Fe2Co3Ni (space group Cmmm) / r2SCAN meta-GGA / Fe–Co nearest-neighbor distance 2.42 angstrom / Co–Ni nearest-neighbor distance 2.44 angstrom
LaRh₂Si₂N (space group I4/mmm, No. 139) / r2SCAN meta-GGA / Si–N nearest-neighbor distance 1.73 angstrom / Rh–Si nearest-neighbor distance 2.35 angstrom / La–N nearest-neighbor distance 2.85 angstrom
Cs₂LiAmAt₆ (space group Fm3̄m, No. 225) / r2SCAN+rVV10 / electric field gradient V_zz at Cs 0.102 ×10²¹ V/m² / (V_xx − V_yy)/V_zz at the Cs site 0.07 / unsigned quadrupole coupling constant (QCC) of Cs 0.0085 MHz / highest ν_NQR(Cs) 0.0018 MHz / electric field gradient V_zz at Li 0.00 ×10²¹ V/m² / electric field gradient V_zz at At 34.3 ×10²¹ V/m²
Li₃AgTh₂Te₆ (space group C2/m, No. 12) / r2SCAN+rVV10 / heat of formation -1.13 eV atom⁻¹
AcFeIrO₆ (space group P312, No. 149) / r2SCAN+U / electron effective mass m* 1.10 m_0
Rb₄PuF₁₀ (space group P4/m, No. 83) / r2SCAN shifted to the HSE06 gap / n_o(589 nm) 1.49 / real part of the refractive index for E ∥ c at 589 nm 1.56
Ba2PuSbO6 (space group C2/m) / r2SCAN+U / average Bader volume per Ba atom 23.4 Å3 / average Bader volume per Pu atom 17.2 Å3 / average Bader volume per Sb atom 8.9 Å3 / average Bader volume per O atom 14.1 Å3
HgPuBr₆ (space group C2/m, No. 12) / r2SCAN+rVV10 / number of 5d electrons per mercury atom in filled states 10 / mercury 5d band centre (filled states only, valence band top at zero) -5.86 eV / number of 6d electrons per plutonium atom in filled states 2.2 / number of 5f electrons per plutonium atom in filled states 5.0 / plutonium 5f band centre (filled states only, valence band top at zero) -1.29 eV / number of 4p electrons per bromine atom in filled states 5.3
Sc₇Cu₂Te₂ (space group Imm2, No. 44) / r2SCAN meta-GGA / cell volume per atom 22.1 Å³/atom
K2Co3F8 (space group C2/m) / r2SCAN+U / b-axis hole effective mass 13 m_0 / valence-band hole effective mass at an angle of 3° to c 19 m_0
RbCaCdF₆ (space group Imma, No. 74) / r2SCAN meta-GGA / convex hull distance ΔE_hull 85 meV atom⁻¹ / cohesive energy (E_coh) 3.87 eV atom⁻¹ / mass per unit volume 3.85 g/cm³
WPd₄Pt (space group P2/m, No. 10) / r2SCAN meta-GGA / unscreened intraband plasma energy 5.08 eV / minimum Drude plasma frequency over polarization directions 3.16 eV / negative of the ratio of the real to the imaginary part of the permittivity at 633 nm 0.31 / absorptance averaged over the solar spectrum in the opaque limit 29 % / luminous transmittance of a 10 nm thick film 14 % / spectral width of the indefinite-permittivity range 0.00 eV
BaSn₂O₂(OH)₂ (space group P2₁/m, No. 11) / r2SCAN+rVV10 / electric field gradient V_zz at Ba -10.3 ×10²¹ V/m² / (V_xx − V_yy)/V_zz at the Ba site 0.42 / unsigned quadrupole coupling constant (QCC) of Ba 58.8 MHz / highest ν_NQR(Ba) 30.3 MHz
Ir₂NbGa (space group I4/mmm, No. 139) / r2SCAN meta-GGA / color coordinate L* 77 / color coordinate a* 0.00 / b* -2 / C* (CIELAB color) 2
SrYPd₄In₂ (space group P6̄m2, No. 187) / r2SCAN meta-GGA / Sr 4d partial density of states at the Fermi level per eV per Sr atom 0.45 / Y 4d partial density of states at the Fermi level per eV per Y atom 0.71 / Pd 4d partial density of states at the Fermi level per eV per Pd atom 0.19 / In 5s partial density of states at the Fermi level per eV per In atom 0.054 / In 5p partial density of states at the Fermi level per eV per In atom 0.74
Fr2AmCl8 (space group C2/m) / r2SCAN+rVV10 / magnetic moment 0.00 μB/atom
RbLiN2H4S2O6 (space group P-1) / r2SCAN meta-GGA / m_e* at 9° from [111] 0.53 m_0 / m_e* at 10° from [11̄0] 0.55 m_0 / m_e* at 4° from [101̄] 0.57 m_0
La2Rh8As (space group Amm2) / r2SCAN meta-GGA / unscreened intraband plasma energy 3.18 eV / minimum Drude plasma frequency over polarization directions 2.97 eV / lowest plasmon energy 10.22 eV / negative of the ratio of the real to the imaginary part of the permittivity at 633 nm 0.45 / absorptance averaged over the solar spectrum in the opaque limit 33 % / luminous transmittance of a 10 nm thick film 22 %
LiBa₂B₅O₁₀ (space group P2₁/m, No. 11) / r2SCAN meta-GGA / G-modulus 34.7 GPa / Young's modulus of elasticity 90.5 GPa / Poisson's ratio ν 0.30 / mass per unit volume 3.93 g/cm³ / bulk modulus B 75.1 GPa / A_U 1.2
Co₃SnB (space group Pm3̄m, No. 221) / r2SCAN meta-GGA / volume magnetization μ_0M 0.57 T / spin polarization at E_F -14 %
RbLi4Ag3Cl12 (space group Im-3) / r2SCAN meta-GGA / Ag–Cl nearest-neighbor distance 2.42 angstrom / Li–Cl nearest-neighbor distance 2.57 angstrom / Rb–Cl nearest-neighbor distance 3.45 angstrom
InTiMoO6 (space group P42nm) / r2SCAN+U / bulk modulus divided by modulus of rigidity 2.33 / longitudinal sound velocity v_L 7.77 km s⁻¹ / v_t 4.06 km s⁻¹ / mean sound velocity v_m 4.54 km s⁻¹ / Debye temperature (Θ_D) 600 K / minimum lattice thermal conductivity 1.7 W/(m·K)
YZrIn₂ (space group Cmmm, No. 65) / r2SCAN meta-GGA / Y 4d partial density of states at the Fermi level per eV per Y atom 0.57 / Zr 4d partial density of states at the Fermi level per eV per Zr atom 1.12 / In 5s partial density of states at the Fermi level per eV per In atom 0.038 / In 5p partial density of states at the Fermi level per eV per In atom 0.23
MoPt (space group P4/mmm, No. 123) / r2SCAN meta-GGA / heat of formation -0.28 eV atom⁻¹